First-principles data

NbSn intermetallic [Pnma, orthorhombic], (101) face by r2SCAN meta-GGA → surface energy 0.95 J m⁻²
magnesium cadmium zinc sulfide Mg₂CdZnS₄ [I4̄2m, tetragonal] by HSE06 hybrid DFT → theoretical minimum direct band gap 3.46 eV, theoretical Eg (with SOC) 3.43 eV
Sr₂₄Hf₆O₃₅S [P1, triclinic] by r2SCAN meta-GGA → formation energy from the elements -3.18 eV per atom
scandium nickel silicide Sc₂Ni₃Si₄ [Cmce, orthorhombic] by r2SCAN meta-GGA → formation energy from the elements -0.77 eV per atom
SrCu3O4 [Cmmm] by r2SCAN meta-GGA → bulk elastic modulus 98 GPa
calcium copper arsenide CaCu₆As₂ [P4/mmm, tetragonal] by r2SCAN meta-GGA → volume 15.2 Å3/atom
hafnium titanium oxide HfTi₇O₁₆ [Immm, orthorhombic] by r2SCANh → net magnetic moment μ 0.00 μB per atom
yttrium germanide YGe₅ [Cmcm, orthorhombic] by r2SCAN meta-GGA → theoretical Eg 0.00 eV
Pd₃AuPb₂Bi₂ intermetallic [Cm, monoclinic], (001) face by the study of adsorption in the RPA (on RPBE's orbitals and structures) → RPA site-preference energy of CO (top minus best other site) -0.22 eV, RPA energy of H at the top site relative to its most stable non-top site 0.12 eV
La8SnBi5 [I-4] by r2SCAN meta-GGA → net magnetic moment μ 0.34 μB per atom
gallium titanium nitride GaTi₃N₂ [P6₃/mmc, hexagonal], (101̄0) face by r2SCAN meta-GGA (remark: on (10−10), with the saddle 0.46 eV below the gas) → r2SCAN activation energy for H₂O dissociation from the gas phase 0.00 eV
BaSrIr intermetallic [P2₁/m, monoclinic] by r2SCAN+rVV10 → volume 39.9 Å3/atom
vanadium cobalt silicide V₆CoSi [Pm3̄, cubic], (100) face, no spin by r2SCAN meta-GGA → surface energy 2.74 J m⁻²
AgZn₂BO₄ [I4̄, tetragonal] by r2SCAN meta-GGA → formation energy from the elements -1.54 eV per atom
TiNiZn₂ intermetallic [Fm3̄m, cubic], (100) face, no spin by r2SCAN meta-GGA → surface energy 1.56 J m⁻²
PbSc2S4 [Pnma] by r2SCAN meta-GGA → formation energy from the elements -1.77 eV per atom
Ti5Sn3 [P63/mcm], (10-11) surface by DFT-LDA → workfunction 4.24 eV
thorium manganese silicide ThMn₂Si₂ [I4/mmm, tetragonal], (103) face by r2SCAN meta-GGA → workfunction 3.73 eV
RbSbSe₂ [P1̄, triclinic] by HSE06 hybrid DFT → theoretical minimum direct band gap 2.28 eV
cadmium zinc sulfide CdZn₂S₃ [Cc, monoclinic] by r2SCAN meta-GGA → net magnetic moment μ 0.00 μB per atom
Sb₄Te₅Se [P2/m, monoclinic] by r2SCAN+rVV10 → shear modulus G 20 GPa, Young's modulus 49 GPa
lanthanum platinum telluride La₄Pt₃Te [P6₃/mmc, hexagonal], (101̄1) face by r2SCAN+rVV10 → surface energy 1.11 J m⁻²
Zn18W17MoN36 [P-6m2] by r2SCAN meta-GGA → shear modulus G 126 GPa, Young's modulus 329 GPa
strontium titanium oxide Sr₄Ti₃O₁₀ [I4/mmm, tetragonal], In-on-Ti substitution by the study of a defect (r2SCAN, against HSE06's band edges, with one trapped carrier's self-interaction removed) → defect formation enthalpy at mid-gap EF under the growth conditions most favourable to the defect 0.72 eV
zirconium osmium silicide ZrOsSi [Pnma, orthorhombic] by r2SCAN meta-GGA → Wulff shape elongation 1.06, flatness of the minimum-surface-energy crystal shape 1.08, Wulff area fraction of the main facet family 30 %, area-averaged γ of the equilibrium crystal shape (ECS) 2.271 J m⁻², formation energy at a particle size of 5 nm -0.616 eV per atom, Wadell sphericity of the Wulff polyhedron 0.95
europium copper hydride EuCuH₃ [Pm3̄m, cubic] by r2SCAN meta-GGA → Wulff shape elongation 1, flatness of the minimum-surface-energy crystal shape 1, area-averaged γ of the equilibrium crystal shape (ECS) 0.634 J m⁻², formation energy at a particle size of 5 nm -0.356 eV per atom, Wadell sphericity of the Wulff polyhedron 0.95
orthorhombic Ba₂In₂O₅, (110) face by r2SCAN meta-GGA → surface energy 0.99 J m⁻²
Pb23MgO24 [Amm2] by HSE06+D3 → theoretical Eg 1.88 eV
V₄BC₂ [Cmcm, orthorhombic] by r2SCAN meta-GGA → formation energy from the elements -0.65 eV per atom
Cu2Al2Se3S [C2] by B3LYP → theoretical Eg 2.64 eV
K2TeS3 [P-3], (2-1-12) surface by r2SCAN+rVV10 → surface energy 0.33 J m⁻²
Ba3GeO5 [I4/mcm] by r2SCAN meta-GGA → crystallographic density Dx 6.02 g/cc, energy relative to competing phases -9 meV/atom, cohesive energy per atom 5.42 eV per atom; vs experimental value: Ba3GeO5 (tetragonal): density 5.79 g/cm³